| crystal | space group | case | functional | substitutional energy [eV] |
|---|---|---|---|---|
| IrCdSr$_3$O$_6$ | No. 167 | Ir-site Ga, substitution level 1/4 | DFT (LDA) | -2.55 |
| rock salt ZrN | No. 225 | N-site S, substitution level 1/16 | PET-OMat-S (machine-learned potential) | 2.21 |
| PtTi$_7$Si$_8$ | No. 6 | Si-site Ga (site 1 of 8), substitution level 1/16 | DFT-PBE | 0.32 |
| SnPb$_2$Se$_3$ | No. 164 | Sn-site In, substitution level 1/4 | SevenNet-l3i5 (machine-learned potential) | 0.06 |